Calculated properties

We ran r²SCAN on F at the Σ11 (113)[1-10] symmetric tilt grain boundary in fcc Rh (substituting for Rh, 2.78 solute atoms per nm²) and found that its minimum F-Rh internuclear distance is 2.10 Å, its Bader charge of the F solute is -0.68 e and its increase in normal expansion over the pure, solute-free grain boundary is -0.03 Å.